Calculations on the reaction O-H* + MoF6 → O-MoF5* + HF (with that O pulled off the surface in the product's settled form) on hydroxyl-covered wurtzite ZnO(0001) (bridging OH coverage 5.6 nm⁻²) (1.08 nm² cell) with r2SCAN+rVV10 (remark: the polar slab has an unscreened field) yield a length of the new Mo-O bond in the product of 1.72 Å.